First-principles data

Q: What does PET-MAD-S 1.6 (machine-learned potential) give for TaSiC2 (P63mc)?
A: The V/N is 12 Å^3/atom.

Q: What does GLLB-SC give for Zn2Mg2S3Se (Cm) (4 + 4 superlattice) (remark: doubtful)?
A: The hole effective mass (harmonic mean over directions) is 0.665 m_0.